Simulation summary

Formula, Symmetry, System, Method, Remark, [E(slab + n Cl) − E(slab) − (n/2) E(Cl2)]/n without ZPE [eV]
nickel monosilicide, "Pnma, No. 62", "freestanding (010) thin film (t = 1.17 nm), 7 atomic layers, with 3.5 Cl atoms/nm² adsorbed in an ordered layer on the top face", r2SCAN, not checked against measurements, -2.28
tungsten carbide, "P-6m2, No. 187", "freestanding (0001) thin film (t = 0.71 nm), 5 atomic layers, both faces W-terminated, with 6.8 Cl atoms/nm² adsorbed in an ordered layer on the top face", r2SCAN, not checked against measurements; the adsorbed atoms are so close that they probably repel and overlap, -2.57